DFT results

Formula	Case	Functional	Remark	Zinc-67 quadrupolar coupling C_Q [MHz]
low-density a-InGaZnO4 (ρ = 5.53 g/cm³)	Zn atom (bonded to 4 O; 3.95 Å from the defect) at an O vacancy holding one H (charge -1; as H on metal; the missing O was bonded to 2 In and 1 Zn; nearest metals In at 2.0 Å, In at 2.1 Å, Zn at 2.7 Å, Zn at 3.5 Å and In at 3.6 Å)	HSE06 on r2SCAN geometries	such values missed their lab check; a learned potential made the glass; it may ionize in a larger cell; metals trap two of the electrons, and in HSE06 such forms are almost never as stable as charge +1	-11.5